Computed values

Q: What does r²SCAN give for InMnO$_6$Os [P-42$_1$m, No. 113]?
A: The volume per atom is 10.9 Å³/atom.